Simulation summary

DFT-HSE06 predicts that Cu2C2N2SeS [No. 6] ((1,1) superlattice) has a hole mass (harmonic mean over directions) of 0.606 m_e.
DFT-HSE06 predicts that AlSiSb [P3m1] has a hole mass (harmonic mean over directions) of 0.213 m_e.
MS1 gives Al2Tl2P2SbAs [No. 25] ((1,1) superlattice) (remark: doubtful: the gap is so narrow that the bands may be inverted) a hole mass (harmonic mean over directions) of 0.070 m_e.
DFT-PBEsol gives SnMg2SiN4 [No. 6] ((2,2) superlattice) (remark: doubtful) a hole mass (harmonic mean over directions) of 0.945 m_e.
DFT-r2SCAN gives CdAgNaSe2 [No. 156] (remark: doubtful: the gap is so narrow that the bands may be inverted) a hole mass (harmonic mean over directions) of 0.252 m_e.
DFT-PBEsol predicts that Ba2SrMgSe2S2 [Pm] (3 + 3 superlattice) has a hole mass (harmonic mean over directions) of 0.526 m_e.
DFT-r2SCAN predicts that PbZrCaBaO6 [No. 8] ((1,1) superlattice) (remark: doubtful: two programs disagree under PBEsol) has a hole mass (harmonic mean over directions) of 1.103 m_e.
DFT-PBEsol gives Mg2CaSe3 [No. 164] a hole mass (harmonic mean over directions) of 0.379 m_e.
r2SCAN+rVV10 predicts that Ni2IrCoV2Si6 [No. 7] ((2,2) superlattice) has a hole mass (harmonic mean over directions) of 1.618 m_e.
WC gives Y2SrSe2S2 [No. 3] ((2,2) superlattice) a hole mass (harmonic mean over directions) of 0.631 m_e.
DFT-r2SCAN predicts that CaSrRb2P2 [No. 115] has a hole mass (harmonic mean over directions) of 1.117 m_e, a shear modulus (Hill average) of 10.30 GPa, a Young's modulus (Hill average) of 26.92 GPa, an elastic constant C11 of 46.11 GPa, an elastic constant C12 of 6.09 GPa and an elastic constant C13 of 16.50 GPa.
DFT-HSE06 gives RbScSeS [Pm] (3 + 3 superlattice) (remark: doubtful) a hole mass (harmonic mean over directions) of 0.565 m_e.
DFT-r2SCAN predicts that ReAlSi [P4/nmm] (remark: doubtful) has a hole mass (harmonic mean over directions) of 0.293 m_e.
PBEsol+D3(BJ) predicts that BaHOCl [No. 186] (remark: doubtful) has a hole mass (harmonic mean over directions) of 3.859 m_e.
DFT-PBEsol predicts that AuLiSe [No. 63] (remark: doubtful: it relaxed to a cell whose proportions differ from the given one's by over 8%) has a hole mass (harmonic mean over directions) of 0.392 m_e.
MGGAC predicts that cubic BAs has a hole mass (harmonic mean over directions) of 0.241 m_e and a median energy of the optical transitions of 6.517 eV.
DFT-r2SCAN gives ZnMnSr2O2S2 [No. 156] a hole mass (harmonic mean over directions) of 0.770 m_e, a largest spin moment on one atom of 4.364 μB and a median energy of the optical transitions of 7.167 eV.
DFT-PBEsol gives TiHfGe2O8 [No. 13] ((2,2) superlattice) (remark: doubtful) a hole mass (harmonic mean over directions) of 2.863 m_e.
DFT-r2SCAN gives MnLi2Br2Cl2 [No. 65] ((1,1) superlattice) (remark: doubtful) a hole mass (harmonic mean over directions) of 1.735 m_e.
DFT-r2SCAN predicts that B4SbAsP2 [No. 6] ((2,2) superlattice) has a hole mass (harmonic mean over directions) of 0.323 m_e.
DFT-HSE06 gives Sn2CaS3 [No. 164] a hole mass (harmonic mean over directions) of 0.215 m_e.